At the DFT (r2SCAN) level, intermetallic RhPd$_3$Pt$_8$ in No. 1 shows a magnetization M of 0.41 μB/atom.

At the r²SCAN+rVV10 level, Tl$_2$HgPuS$_4$ (thallium mercury plutonium sulfide) in No. 10 shows a magnetization M of 0.00 μB/atom.

According to DFT (r2SCAN), intermetallic Ti$_2$CrCo in No. 123 has a magnetization M of 0.34 μB/atom.

At the DFT (r2SCAN) level, VMoSb$_4$ (vanadium molybdenum antimonide) in No. 8 shows a magnetization M of 0.00 μB/atom.

At the r²SCAN+U+rVV10 level, CsTi$_2$Br$_7$ (cesium titanium bromide) in No. 11 shows a magnetization M of 0.00 μB/atom.

At the r²SCAN+U level, CrVO$_3$ (chromium vanadium oxide) in No. 2 shows a magnetization M of 0.00 μB/atom.

According to r²SCAN+U, barium cobalt vanadate in No. 142 has a magnetization M of 0.00 μB/atom.

According to DFT (r2SCAN), intermetallic La$_5$NiPb$_3$ in No. 193 has a magnetization M of 0.08 μB/atom.

At the DFT (r2SCAN) level, intermetallic TiAgAu$_4$ in No. 47 shows a magnetization M of 0.15 μB/atom.

According to r²SCAN+rVV10, Rb$_3$Ac$_2$NpSe$_6$ (rubidium actinium neptunium selenide) in No. 12 has a magnetization M of 0.33 μB/atom.

According to r²SCAN+rVV10, C22H24Cl2Cu2F2N4O12 in P-1 has a magnetization M of 0.00 μB/atom.

According to DFT (r2SCAN), intermetallic Ca$_2$NiPt$_3$Ga$_4$ in No. 115 has a magnetization M of 0.03 μB/atom.

At the r²SCAN+rVV10 level, K$_3$Pu$_2$ZrS$_6$ (potassium plutonium zirconium sulfide) in No. 12 shows a magnetization M of 0.92 μB/atom.

At the r²SCAN+rVV10 level, NiSc$_7$I$_{12}$ (nickel scandium iodide) in No. 148 shows a magnetization M of 0.00 μB/atom.

At the r²SCAN+U level, AgNi$_2$GaF$_8$ (silver nickel gallium fluoride) in No. 65 shows a magnetization M of 0.00 μB/atom.

At the DFT (r2SCAN) level, HgPdRh$_2$O$_6$ (mercury palladium rhodium oxide) in No. 65 shows a magnetization M of 0.13 μB/atom.

According to DFT (r2SCAN), intermetallic V$_3$MoCr$_2$ in No. 123 has a magnetization M of 0.00 μB/atom.

At the DFT (r2SCAN) level, BaSr2Ca9 in P4/mmm shows a magnetization M of 0.14 μB/atom.

At the DFT (r2SCAN) level, Y$_3$Co$_2$B$_2$N$_3$ in No. 139 shows a magnetization M of 0.02 μB/atom.

According to DFT (r2SCAN), BaAg(SeO$_3$)$_2$ in No. 15 has a magnetization M of 0.00 μB/atom.

At the r²SCAN+rVV10 level, Li$_2$AgReCl$_8$ (lithium silver rhenium chloride) in No. 10 shows a magnetization M of 0.00 μB/atom.

At the DFT (r2SCAN) level, Li$_3$CuF$_7$ (lithium copper fluoride) in No. 8 shows a magnetization M of 0.00 μB/atom.

According to DFT (r2SCAN), Y$_2$Co$_4$Ge$_3$P in No. 99 has a magnetization M of 0.15 μB/atom.

At the DFT (r2SCAN) level, YMnCoGe$_2$ (yttrium manganese cobalt germanide) in No. 119 shows a magnetization M of 0.00 μB/atom.